tetragonal Nb3Au2 [I4/mmm, tetragonal], Sb-on-Au substitution, 1 in 10
functional: PBEsol
substitution energy E_sub: 0.5 eV

D022 NbPd3 [I4/mmm, tetragonal], Cd-on-Pd substitution (site 1 of 2), 1 in 27
functional: SCAN+rVV10
remark: doubtful: it includes the strain energy of another functional's geometry
substitution energy E_sub: 0.8 eV

trigonal In2Ga4As3Sb3 [P31m, trigonal], Sn-on-As substitution, 1 in 9
functional: SCAN+rVV10
remark: doubtful: it includes the strain energy of another functional's geometry
substitution energy E_sub: 1.1 eV

monoclinic InGa5AlSb7 [Cm, monoclinic], Ge-on-Sb substitution (site 4 of 7), 1 in 21
functional: HSE06
remark: doubtful: it includes the strain energy of another functional's geometry
substitution energy E_sub: 0.9 eV

hexagonal Hf6CuGa2 [P-62m, hexagonal], Ge-on-Ga substitution, 1 in 6
functional: HSE06
remark: doubtful
substitution energy E_sub: -0.5 eV

orthorhombic perovskite CaZrO3, Hf-on-Ca substitution, 1 in 8
functional: r2SCAN+rVV10
substitution energy E_sub: 3.7 eV

MgGa2Se2Te2 [P1], Cu substituting for Mg, 1 in 5
functional: OFR2
remark: doubtful: it includes the strain energy of another functional's geometry
substitution energy E_sub: 2.3 eV

PdAu6Sn [P-6m2], Pb substituting for Sn, 1 in 6
functional: r2SCAN-L
remark: doubtful: it includes the strain energy of another functional's geometry
substitution energy E_sub: 0.3 eV

rhombohedral Ba3Mg2Al7 [R-3m, rhombohedral], Hg-on-Al substitution (6-fold site), 1 in 28
functional: PBEsol
remark: doubtful
substitution energy E_sub: -0.3 eV

tetragonal MgRhZn [I4mm, tetragonal], Cd-on-Mg substitution, 1 in 9
functional: PBEsol
substitution energy E_sub: 0.4 eV

LiH2OCl [Pmma], Se substituting for Cl, 1 in 8
functional: PBEsol
substitution energy E_sub: 3.3 eV

cubic NaAg3HfS4 [P-43m, cubic], Mg-on-Na substitution, 1 in 4
functional: PBEsol
substitution energy E_sub: 1.5 eV

wurtzite-stannite Cu2CdSiS4, Se-on-Cu substitution, 1 in 8
functional: r2SCAN+rVV10
substitution energy E_sub: 2.5 eV

tetragonal TiRhPtAu [I-4m2, tetragonal], Ga-on-Au substitution, 1 in 8
functional: rMS-RPBEl
remark: doubtful: it includes the strain energy of another functional's geometry
substitution energy E_sub: -1.5 eV

ScFe2CP [Cmcm], Ti substituting for Sc, 1 in 6
functional: HSE06
remark: doubtful: it includes the strain energy of another functional's geometry
substitution energy E_sub: 0.8 eV

HfVS2Se2, In-on-vanadium substitution in a sheet, 1 in 6
functional: PBEsol
remark: doubtful: the cells may be in different spin or electronic states, so their differences needn't come from the stated change
substitution energy E_sub: 1.4 eV